DFT results

At the r²SCAN+rVV10 level, the Ir_2 cluster on a 1T-SnS2 monolayer (lowest-energy structure found, surface reactions included) (remark: this method missed its lab check; it reacts with the surface, and a lower structure may well be missing) shows an energy gain per atom on clustering of isolated adatoms (positive if clustering is favorable) of 0.85 eV, a formation energy per atom with respect to bulk metal of 1.05 eV and an average binding energy per atom of the supported cluster, free-atom reference (positive = bound) of 6.53 eV.

According to GGA-PBEsol, a 2-atom Al cluster on bare Ge(100), with buckled dimers (p(2×2)) (lowest form found, unreacted with the surface) (remark: the same calculation in r2SCAN+rVV10 missed its lab check; may include a change of the surface itself) has an energy gain per atom on clustering of isolated adatoms (positive if clustering is favorable) of 0.59 eV, a ΔE for detaching one adatom to infinite separation on the surface of 1.19 eV, a formation energy per atom with respect to bulk metal of 0.22 eV and an average binding energy per atom of the supported cluster, free-atom reference (positive = bound) of 3.59 eV.

According to GGA-PBEsol, a 2-atom Ir cluster on bare bixbyite In2O3(111) (lowest-energy structure found, surface reactions included) (remark: the same calculation in r2SCAN+rVV10 missed its lab check; it reacts with the surface, and a lower structure may well be missing) has an energy gain per atom on clustering of isolated adatoms (positive if clustering is favorable) of 0.45 eV, a formation energy per atom with respect to bulk metal of 2.50 eV and an average binding energy per atom of the supported cluster, free-atom reference (positive = bound) of 5.88 eV.

At the RPBE level, Co_5 on TiN(111) with the next N plane completely substituted by F (lowest-energy isomer identified, without surface reaction) (remark: the same calculation in r2SCAN+rVV10 missed its lab check; rests on an intact structure that is metastable against reacting with the surface; a cluster changed between flat and heaped in this method; an idealized termination) shows an energy gain per atom on clustering of isolated adatoms (positive if clustering is favorable) of 1.36 eV, a ΔE for detaching one adatom to infinite separation on the surface of 2.48 eV, a formation energy per atom with respect to bulk metal of 2.23 eV, an average binding energy per atom of the supported cluster, free-atom reference (positive = bound) of 2.12 eV and a binding energy relative to separate adsorbed clusters of 3 and 2 atoms (positive if bound) of 3.36 eV.

At the r²SCAN+rVV10 level, Fe cluster with 6 atoms on Ru(0001) (lowest-energy isomer identified, without surface reaction) (remark: this method missed its lab check; its magnetic state differs between methods) shows an energy gain per atom on clustering of isolated adatoms (positive if clustering is favorable) of 0.19 eV, a formation energy per atom with respect to bulk metal of 0.33 eV, an average binding energy per atom of the supported cluster, free-atom reference (positive = bound) of 4.56 eV and a binding energy relative to separate adsorbed clusters of 3 and 3 atoms (positive if bound) of 0.48 eV.

At the rev-vdW-DF2 level, a 5-atom tantalum nucleus on the clean monoclinic HfO2(-111) surface (lowest-energy isomer identified, without surface reaction) (remark: the same calculation in r2SCAN+rVV10 missed its lab check; rests on an intact structure that is metastable against reacting with the surface) shows an energy gain per atom on clustering of isolated adatoms (positive if clustering is favorable) of 2.55 eV, a ΔE for detaching one adatom to infinite separation on the surface of 3.66 eV and a binding energy relative to separate adsorbed clusters of 3 and 2 atoms (positive if bound) of 3.87 eV.

According to rev-vdW-DF2, Mo2/4H-SiC(0001):H (one H on each top-layer Si) (lowest-energy structure found, surface reactions included) (remark: the same calculation in r2SCAN+rVV10 missed its lab check; it reacts with the surface, and a lower structure may well be missing) has an energy gain per atom on clustering of isolated adatoms (positive if clustering is favorable) of 1.41 eV, a formation energy per atom with respect to bulk metal of 3.27 eV and an average binding energy per atom of the supported cluster, free-atom reference (positive = bound) of 3.49 eV.

According to rev-vdW-DF2, Ir_6 on hydroxylated α-Al2O3(0001) (15.3 bridging OH nm⁻²) (lowest-energy isomer identified, without surface reaction) (remark: the same calculation in r2SCAN+rVV10 missed its lab check) has an energy gain per atom on clustering of isolated adatoms (positive if clustering is favorable) of 3.20 eV, a ΔE for detaching one adatom to infinite separation on the surface of 4.86 eV, a formation energy per atom with respect to bulk metal of 2.93 eV, an average binding energy per atom of the supported cluster, free-atom reference (positive = bound) of 4.78 eV, a binding energy relative to separate adsorbed clusters of 4 and 2 atoms (positive if bound) of 4.80 eV and a binding energy relative to separate adsorbed clusters of 3 and 3 atoms (positive if bound) of 5.82 eV.

According to r²SCAN+rVV10, Pt cluster with 4 atoms on Ti(0001) (lowest-energy isomer identified, without surface reaction) (remark: this method missed its lab check; a larger cell may hold a lower, longer shape; the slab's magnetism may be an artefact) has an energy gain per atom on clustering of isolated adatoms (positive if clustering is favorable) of 0.17 eV, a ΔE for detaching one adatom to infinite separation on the surface of 0.21 eV, a formation energy per atom with respect to bulk metal of -1.26 eV, an average binding energy per atom of the supported cluster, free-atom reference (positive = bound) of 7.37 eV and a binding energy relative to separate adsorbed clusters of 2 and 2 atoms (positive if bound) of 0.28 eV.

According to HSE06+D3(BJ)//r²SCAN+rVV10, a 2-atom Ir cluster on Si(100)-(2×1), with one NH2 and one H on each dimer, and every NH2 on the same side of the row (lowest form found, including any reaction with the surface) (remark: the same calculation in r2SCAN+rVV10 missed its lab check; an atom lies within the surface; it reacts with the surface, and a lower structure may well be missing) has an energy gain per atom on clustering of isolated adatoms (positive if clustering is favorable) of 0.26 eV and an average binding energy per atom of the supported cluster, free-atom reference (positive = bound) of 5.96 eV.

At the GGA-PBEsol level, Al_5 cluster on the clean InP(110) surface (lowest-energy isomer identified, without surface reaction) (remark: the same calculation in r2SCAN+rVV10 missed its lab check; may include a change of the surface itself; rests on an intact structure that is metastable against reacting with the surface; the flat form isn't level) shows an energy gain per atom on clustering of isolated adatoms (positive if clustering is favorable) of 0.44 eV, a ΔE for detaching one adatom to infinite separation on the surface of 0.49 eV, a formation energy per atom with respect to bulk metal of 0.68 eV, an average binding energy per atom of the supported cluster, free-atom reference (positive = bound) of 3.13 eV and a binding energy relative to separate adsorbed clusters of 3 and 2 atoms (positive if bound) of 1.04 eV.

At the GGA-PBEsol level, a 6-atom Mn cluster on graphene (lowest form found, unreacted with the surface) (remark: the same calculation in r2SCAN+rVV10 missed its lab check; a cluster changed between flat and heaped in this method; the flat form may be barely stable, or a saddle) shows an energy gain per atom on clustering of isolated adatoms (positive if clustering is favorable) of 1.77 eV, a ΔE for detaching one adatom to infinite separation on the surface of 2.68 eV, an average binding energy per atom of the supported cluster, free-atom reference (positive = bound) of 2.25 eV, a binding energy relative to separate adsorbed clusters of 4 and 2 atoms (positive if bound) of 3.58 eV and a binding energy relative to separate adsorbed clusters of 3 and 3 atoms (positive if bound) of 3.29 eV.